{"compound": "IrSi (iridium monosilicide)", "space_group": "#62", "system": "P interstitial defect, P takes a site of Si and pushes that atom out, under 1 bar each of PH3 and H2, if no compound forms", "method": "r2SCAN+rVV10 on rescaled r2SCAN geometries", "remark": "not checked against measurements; the lowest interstitial has a host atom off its site, which may take a high barrier to reach; in the undisturbed crystal it would dissolve less, bind to vacancies more strongly and perhaps move faster", "base-10 logarithm of the solid solubility of phosphorus at 100 °C in atoms per matrix atom": -23.3, "base-10 logarithm of the solid solubility of phosphorus at 400 °C in atoms per matrix atom": -12.5, "base-10 logarithm of the solid solubility of phosphorus at 800 °C in atoms per matrix atom": -7.3}
{"compound": "rutile titanium(IV) oxide", "space_group": "#136", "system": "Os replacing Ti, net spin 2 μB at charge +2 and 3 μB at charge +1", "method": "r2SCAN meta-GGA", "remark": "depends on the cell's size; the host also self-traps holes; from an extrapolated curve; such barriers missed their lab check, and real ones can be far lower", "hole capture barrier Eb (classical, CCD, initial charge state q = +1) [eV]": 0.02}
{"compound": "ZnS (zinc(II) sulfide)", "space_group": "#216", "system": "in tension along [110], other stresses relaxed", "method": "r2SCAN meta-GGA", "transverse strain ε⊥ orthogonal to [001] and the load under an applied tensile strain of 30% [%]": 1.4, "transverse strain ε⊥ orthogonal to [001] and the load under an applied tensile strain of 32.5% [%]": 1.1}
{"compound": "dissociation of adsorbed CH3OH into CH3O* and H* on Rh(211) bearing 1.7 hexafluoroacetylacetonate per nm²", "system": "1.78 nm² cell, hfac: hexafluoroacetylacetonate", "method": "optB88-vdW//rev-vdW-DF2", "remark": "the same calculation in rev-vdW-DF2 missed its lab check on clean surfaces' barriers; the layer has a lower arrangement that the search missed; the search may have missed a lower arrangement of the layer", "intrinsic activation energy of the surface step, from the adsorbed reactant [eV]": 1.09, "activation energy of the reverse reaction from the separately adsorbed products [eV]": 1.19}
{"compound": "hydroxylated α-cristobalite SiO2(101) (single silanols, 4.9 OH/nm²)", "system": "band of the symmetric C-H stretch of CH3 bonded to Si (3 modes per cell) at the reacting site after the step O-H* + SiMe3(NMe2) → O-SiMe3* + HNMe2, 1.6 nm² cell", "method": "HSE06-D3(BJ)", "remark": "not checked against measurements; the product may have lower forms", "IR band intensity per simulation cell (electric field along the surface normal) [km/mol]": 1.5}
{"compound": "amorphous In-Zn mixed oxide with a molar In-to-Zn ratio of 1:5", "system": "O atom (bonded to 4 Zn; 3.19 Å from the defect) at an O vacancy (charge +2; the missing O was bonded to 4 Zn; nearest metals Zn at 1.9 Å, Zn at 2.2 Å, Zn at 2.5 Å, Zn at 2.5 Å and Zn at 3.3 Å)", "method": "HSE06 on r2SCAN geometries", "remark": "such values missed their lab check; a learned potential made the glass", "¹⁷O quadrupole coupling constant (C_Q) [MHz]": -2.06}
{"compound": "Si-terminated PtSi(011) with subsurface interstitial B", "system": "axes b < a < c, 1.3 B atoms/nm², most stable site up to 2.37 Å deep", "method": "RPBE on rescaled rev-vdW-DF2 geometries", "remark": "the same calculation in rev-vdW-DF2 missed its lab check on pure metals; a host atom moved far off its site", "E_abs(B) vs. BH3(g) − 3/2 H2(g) (exothermic if < 0) [eV]": 1.06}
{"compound": "a-SiOₓ (x = 1.75, Si40O70 model)", "system": "reaction Si-O + H2 → Si-H + H-O of one molecule with one Si-O bond, at one 1.61 Å bond picked as typical, with the attacked Si bonded to 4 O, and the leaving O to 2 Si at an angle of 123° to the bond", "method": "r2SCAN+rVV10", "remark": "the glass is a bond-switching model", "zero-point energy correction to the pre-reaction complex energy (relative to the free gas and the empty glass) [eV]": 0.04, "ZPE-corrected minus uncorrected reaction energy (both measured from the free gas and the empty glass) [eV]": 0.26}
{"compound": "InGaZnO4", "space_group": "P2/m", "system": "Zn on Ga's site next to a vacancy of Ga, with its cations ordered, net spin 0 μB at charge -2 and 1 μB at charge -3, in a metastable form at charge -2", "method": "r2SCAN meta-GGA", "remark": "one charge is never the lowest (negative U); may be a broken-symmetry spin state; the pair isn't bound at some charges; such energies were too low in their lab check", "vertical transition energy for radiative electron capture, initial charge state -2 [eV]": 0.45, "vertical excitation energy from the defect level to the CBM, initial charge state -3 [eV]": 1.29, "vertical transition energy for radiative hole capture, initial charge state -3 [eV]": 0.50, "vertical optical transition energy for hole ionization at q = -2 [eV]": 1.34}
{"compound": "oxygen vacancy with 2 added fluorine atoms near the interface of Al2O3 deposited on 4H-SiC(0001)", "system": "0.8 Å into the amorphous Al2O3 from interface 1, the Si face, (0001), of 4H-SiC against Al2O3", "method": "HISS", "remark": "one site in one model; includes a wider rearrangement of the stack; not checked against measurements", "passivation energy (negative if exothermic) relative to molecular F2, for EF at the 4H-SiC mid-gap [eV]": -9.93, "passivation reaction energy (negative if exothermic) from 2 HF, releasing H2 (Fermi level at mid-gap of 4H-SiC) [eV]": -3.85}
{"compound": "Hf0.5Zr0.5O2 (polar orthorhombic, No. 29) doped with Zn and W on 3.12% and 3.12% of the cation sites respectively", "system": "stress-free, one quasi-random Hf15Zr15ZnWO64 cell, single domain, axis 1 the long one and 3 along the polarization as counted from fluorite", "method": "r2SCAN meta-GGA", "remark": "not checked against measurements", "stiffness tensor element c44 [GPa]": 86, "stiffness tensor element c55 [GPa]": 80, "stiffness tensor element c66 [GPa]": 115}
{"compound": "freestanding monolayer h-BN", "system": "one impact of a neutral 5 eV Cl atom, incident along the normal, aimed at a point 0.1 Å from the highest B atom, on a line that passes 0.10 Å from B at the top and 1.38 Å from N at the top, slab at 0 K", "method": "r2SCAN molecular dynamics", "remark": "not checked against measurements; an atom too slow to escape was removed all the same; one trajectory, not a mean", "residual broken-bond count in the slab": 0.00}